CoRhHfSc (F-43m), Au atom occupying a Rh lattice site, substituted fraction x = 1/8 by r2SCAN meta-GGA => average DOS within approximately ±0.4 eV of the Fermi level 0.467 states/eV per atom, spin polarisation near the Fermi level 29.55 %, total magnetization of the cell 9.887 μ_B, largest atomic spin magnetic moment 1.533 μ_B
(11-20) Pd2AsTe surface (P-6m2), 7.9 Å thick by WC => computed electronic band gap 0.00 eV